Simulation summary

DFT-PBEsol predicts that molybdenum diphosphide [C2/m] has a density of electronic states g(E) within roughly 0.2 eV on either side of the Fermi level of 0.219 states/eV per atom, a polycrystalline shear modulus in the Voigt-Reuss-Hill approximation of 126.6 GPa, an aggregate Young's modulus Y (VRH) of 312.4 GPa, a Hill-averaged Poisson ratio of 0.234, an aggregate compressional wave velocity VP of 7.719 km/s and a transverse sound velocity vt of the polycrystalline aggregate of 4.550 km/s. hybrid DFT (HSE06) gives silver antimony ditelluride [Amm2] a density of electronic states g(E) within roughly 0.2 eV on either side of the Fermi level of 0.246 states/eV per atom and an average Fermi velocity of 6.657 10⁵ m/s. LDA+SOC predicts that aluminium antimonide [R-3m] (pressure: 2 GPa) has a density of electronic states g(E) within roughly 0.2 eV on either side of the Fermi level of 0.517 states/eV per atom and an average Fermi velocity of 13.48 10⁵ m/s. HSE03+SOC gives SrAuAs [P-6m2] a density of electronic states g(E) within roughly 0.2 eV on either side of the Fermi level of 0.173 states/eV per atom and an average Fermi velocity of 4.038 10⁵ m/s. DFT (LDA) predicts that AgBaSn6 [P4/mmm] has a density of electronic states g(E) within roughly 0.2 eV on either side of the Fermi level of 0.433 states/eV per atom. BEEF-vdW predicts that Ti3Mo3CN2 [P31m] (on the lattice of Zr3Ti3CN2) has a density of electronic states g(E) within roughly 0.2 eV on either side of the Fermi level of 0.454 states/eV per atom. DFT (r2SCAN) predicts that NNbNiO [P4/nmm] has a density of electronic states g(E) within roughly 0.2 eV on either side of the Fermi level of 0.430 states/eV per atom. DFT (r2SCAN) predicts that MnNbPd6 [P4/mmm] has a density of electronic states g(E) within roughly 0.2 eV on either side of the Fermi level of 0.331 states/eV per atom, a spin polarization near the Fermi level of 13.42 %, a polycrystalline shear modulus in the Voigt-Reuss-Hill approximation of 82.30 GPa, an aggregate Young's modulus Y (VRH) of 215.2 GPa, a C11 of 306.9 GPa and a C12 of 93.96 GPa. HLE17 predicts that AlHf2N5TiW [Imm2] ([010] axis strained uniaxially by -2%) has a density of electronic states g(E) within roughly 0.2 eV on either side of the Fermi level of 0.435 states/eV per atom. DFT-PBEsol gives AgAl4Co3 [P4/mmm] (pressure: 1.5 GPa) a density of electronic states g(E) within roughly 0.2 eV on either side of the Fermi level of 0.489 states/eV per atom. DFT (r2SCAN) gives Mg2Pt3Sc2 [R-3m] ((0001) biaxial strain, ε = -3%) a density of electronic states g(E) within roughly 0.2 eV on either side of the Fermi level of 0.488 states/eV per atom, a strain energy Es of 21.42 meV per atom and an average in-plane stress (tensile positive) of -6.158 GPa. optB88-vdW gives As2In4NSb [R3m] ([0001] axis strained uniaxially by -2%) a density of electronic states g(E) within roughly 0.2 eV on either side of the Fermi level of 0.121 states/eV per atom.